Crystal & Symmetry & Functional & Reflectivity for light of wavelength 450 nm [%] & Reflectivity for light of wavelength 550 nm [%] & Reflectivity for light of wavelength 633 nm [%] & Reflectivity for light of wavelength 650 nm [%] \\
\hline
TaCoAl & P$\bar{6}$2m, hexagonal & DFT (r2SCAN) & 55 & 54 & 57 & 59 \\
LaNiRhSnP & P4/nmm, tetragonal & DFT (r2SCAN) & 44 & 44 & 46 & 47 \\
Sr6IrPd & C2/m & r2SCAN+rVV10 & 39 & 55 & 55 & 55 \\
Ti5Rh4Ir & P4/mmm & DFT (r2SCAN) & 51 & 49 & 54 & 54 \\
MgNiSn2 & Cmcm & DFT (r2SCAN) & 58 & 60 & 62 & 63 \\
CaYPt & Pnma, orthorhombic & DFT (r2SCAN) & 36 & 51 & 57 & 58 \\
CoNiIr$_2$ & C2/m, monoclinic & DFT (r2SCAN) & 67 & 68 & 71 & 72 \\
Pt$_3$AuSn$_6$ & R$\bar{3}$m, rhombohedral & DFT (r2SCAN) & 64 & 60 & 58 & 58 \\
Y$_4$Ni$_3$Pd & Pm, monoclinic & DFT (r2SCAN) & 55 & 56 & 57 & 57 \\
Zn$_2$InGa$_9$ & I4$_1$/amd, tetragonal & DFT (r2SCAN) & 87 & 86 & 86 & 86 \\
BaCo$_2$Ga$_6$Al$_3$ & P6/mmm, hexagonal & DFT (r2SCAN) & 58 & 59 & 60 & 60 \\
CuAu$_5$Ga$_2$ & Pbam, orthorhombic & DFT (r2SCAN) & 64 & 69 & 72 & 72 \\
ErNiGe$_2$ & Cmcm, orthorhombic & DFT (r2SCAN) & 48 & 47 & 49 & 50 \\
MoCr4Al & F-43m & DFT (r2SCAN) & 63 & 63 & 61 & 63 \\
V$_3$Ru$_2$Rh & P4/mmm, tetragonal & DFT (r2SCAN) & 58 & 56 & 60 & 60 \\
Hf3Te4 & P63/m & r2SCAN+rVV10 & 30 & 35 & 29 & 29 \\
Y4BiAs2Te & P2/m & r2SCAN+rVV10 & 36 & 32 & 33 & 33 \\
Mn$_3$NiRh$_4$ & Pmmm, orthorhombic & DFT (r2SCAN) & 65 & 63 & 61 & 61 \\
Nb2VB6 & P6/mmm & DFT (r2SCAN) & 52 & 64 & 70 & 71 \\
La$_4$IrPt$_2$ & C2/m, monoclinic & DFT (r2SCAN) & 41 & 41 & 51 & 50 \\
Ba$_2$Ag$_3$Zn$_4$Ga & P$\bar{4}$m2, tetragonal & DFT (r2SCAN) & 66 & 71 & 71 & 72 \\
La$_2$IrSn$_4$ & Amm2, orthorhombic & DFT (r2SCAN) & 46 & 47 & 49 & 49 \\
Ba$_3$Bi$_4$ & Cmcm, orthorhombic & r2SCAN+rVV10 & 47 & 45 & 48 & 47 \\
Mg$_2$ZnGa & Amm2, orthorhombic & DFT (r2SCAN) & 79 & 74 & 77 & 77 \\
ScRu$_2$In & Fm$\bar{3}$m, cubic & DFT (r2SCAN) & 40 & 43 & 37 & 34 \\
NbNiRu2 & P4/mmm & DFT (r2SCAN) & 67 & 66 & 66 & 66 \\
MgZrSb$_2$ & P$\bar{3}$m1, trigonal & r2SCAN+rVV10 & 37 & 37 & 40 & 42 \\
Ca$_2$Zn$_2$Ga & Immm, orthorhombic & DFT (r2SCAN) & 59 & 68 & 66 & 66 \\
ZnSn$_4$ & I4/mmm, tetragonal & DFT (r2SCAN) & 82 & 88 & 90 & 90 \\
Pd3Pb2S2 & R-3m & DFT (r2SCAN) & 48 & 46 & 47 & 49 \\
Y$_2$Cu$_4$InGe$_3$ & P$\bar{4}$m2, tetragonal & DFT (r2SCAN) & 50 & 53 & 50 & 50 \\
SrRhPtAl$_5$ & Imm2, orthorhombic & DFT (r2SCAN) & 48 & 50 & 62 & 64 \\